crystal; symmetry; case; theory; remark; result
amorphous Ga-Zn oxide (Ga:Zn = 2:1); -; "O atom (neighbours Ga at 1.85 Å (which has 4 O), Ga at 1.87 Å (3 O), Zn at 1.93 Å (4 O); 2.94 Å from the defect) at an O vacancy holding one H (charge -1; as H on metal; the missing O was bonded to 3 Ga; nearest metals Ga at 1.7 Å, Ga at 1.8 Å, Ga at 2.2 Å, Zn at 2.9 Å and Ga at 3.1 Å)"; r²SCAN ΔSCF; "not checked against measurements; a learned potential made the glass; metals trap two of the electrons; without the cell's charged background, about 0.2 eV higher per unit of positive charge"; O 1s binding energy relative to the average for oxygen in the defect-free film -0.51 eV
4H-SiC; P63mc; B on C's site next to Sc on Si's site, 4H polytype, charge -1, spin 1/2, on the hexagonal site of C and the quasi-cubic site of Si, about Cs symmetry, nucleus: Si with 4 C at 1.88 to 1.89 Å, 3.28 Å from the atom with the most spin; PBEsol on HSE06 geometries; the isotropic part lacks core polarization; "isotropic part of the ²⁹Si hyperfine tensor -16.4 MHz; anisotropic ²⁹Si hyperfine constant b (A∥ = a + 2b) -0.69 MHz"
gaseous W(C5H8N2)(CO)5 (C5H8N2 has SMILES Cn1[c-][n+](C)cc1); -; from the crystal with space group Cc, 4 formula units per primitive cell, hypothetical packing copied from the Cr analogue; rev-vdW-DF2; -; "molecular dipole moment 8.54 D; lowest harmonic wavenumber 24 cm^-1; W-C bond length (avg.) 2.072 Å"
antipolar orthorhombic Pbca ZrO2 with 3.12% uncompensated O vacancies on the O sites; -; clamped to the polar phase's (111) plane at +2% biaxial strain, in its own lowest orientation, Zr32O62 cell; r2SCAN; not checked against measurements; calculated bandgap energy (counting any defect levels) 1.3 eV
Ti; P63/mmc; Hf migration by the vacancy mechanism, on Ti's site, paired with a vacancy of Ti; r2SCAN; "not checked against measurements; a structure wasn't relaxed in its final electronic state"; "migration barrier within the (001) plane 0.51 eV; upper bound on the migration barrier for three-dimensional diffusion 0.55 eV; energy of the highest solute–vacancy exchange transition state above the lowest-energy solute–vacancy pair 0.38 eV; solute–vacancy binding energy (positive = attractive) 0.10 eV"
rutile (titanium dioxide); -; Ni replacing Ti, charge +2, spin 1, about Cs symmetry, nucleus: O with 3 Ti at 1.93 to 2.04 Å, 2.75 Å from the atom with the most spin; HSE06; "a lower, rearranged state exists; the ground state is unsure"; "a_iso(¹⁷O) -4.79 MHz; anisotropic ¹⁷O hyperfine coupling constant b (A∥ = a + 2b) 2.20 MHz; ¹⁷O quadrupolar coupling constant CQ -1.72 MHz; asymmetry parameter η 0.89; Voronoi spin population of the atom 0.045 electrons; net s-electron spin within the atom's projector augmented-wave sphere 0.002 electrons"
cubic boron nitride; -; interstitial Au, in the growth that favours it most, with chemical potentials relative to the elements of 0 eV for Au; r²SCAN with HSE06 band edges; "a lower state may be missing; an unsure finite-size correction; the guest may have taken a host atom's site; not checked against measurements"; "formation energy E_f of the defect with charge +3 for a Fermi level at the top of the valence band 16.59 eV; formation energy E_f of the defect with charge +2 for a Fermi level at the top of the valence band 16.71 eV"
gas-phase reaction CrBr2 → CrBr + Br; -; -; a collision-limit estimate on CCSD(T)//PBE0-D3(BJ); "not checked against measurements; the program warned about an electronic state"; "log₁₀ of the upper-bound high-pressure-limit rate coefficient in s⁻¹ at 200 °C -19.5; log₁₀ of the upper-bound high-pressure-limit rate coefficient in s⁻¹ at 300 °C -13.4; log₁₀ of the upper-bound high-pressure-limit rate coefficient in s⁻¹ at 400 °C -9.1"
indium and lanthanum co-doped AlN, rocksalt phase, at 8.33% and 8.33% of the cation sites, respectively; -; stress-free, one quasi-random Al40In4La4N48 cell; r²SCAN+rVV10; -; "effective coordination number (ECN) of N 4.8; mean bond distance of N to its bonded neighbours 2.038 Å"
freestanding 1T-PtSe2 monolayer with one Cu adatom; -; -; dielectric-dependent range-separated hybrid r²SCAN; "at one charge the adatom has sunk in, nearly as a split interstitial; such values missed their lab check"; "(1-/0) acceptor level above the valence band 1.84 eV; (1-/0) acceptor level below the conduction band 0.64 eV; absolute (0/-1) transition level (vacuum level = 0) -4.60 eV"
Si DB backed by three C atoms near the interface of SiO2 with the polar faces of 4H-SiC, interface model 3; -; 0.6 Å into the 4H-SiC from interface 1, the Si face, (0001), of 4H-SiC against SiO2, total charge 0, reaction: Si• + HCl → Si-Cl + H; HSE06; "one path at one site in one model; the released atom ends up bonded, not free; not checked against measurements"; "initial-state energy relative to the isolated neutral dangling bond and gas-phase HCl 0.38 eV; energy at the top of the minimum-energy path relative to the unreacted neutral dangling bond and isolated HCl 0.95 eV; FS energy referenced to the separated reactants, neutral dangling bond and gas-phase HCl -1.99 eV"
zinc-blende gallium arsenide; F-43m; Pd replacing Ga, charge -1, spin 1, about C3v symmetry, nucleus: Ga with 4 As at 2.42 to 2.46 Å, 4.09 Å from the atom with the most spin, mean of 3 alike; DD-PBE0 on HSE06 geometries; "the ground state is unsure; sensitive to the k-mesh"; Voronoi spin population of the atom 0.006 electrons